hydrogen-terminated Si(001)-2×1 surface, in-plane strain +1.5% (positive = tensile), reaction H* + H* → H2(g) (recombinative desorption) with one atom from each of two neighbouring top atoms that aren't dimerised (SiH-H and SiH-H), 2.44 nm² slab cell | r2SCAN+rVV10 | R(H-H) in the transition-state geometry, new bond: 0.77 Å | R(Si-H) in the transition-state geometry, shorter of the two bonds broken: 2.47 Å | TS bond length of the longer of the two Si–H bonds that are cleaved: 2.51 Å | minimum possible magnitude of the imaginary frequency at the saddle point: 446 cm^-1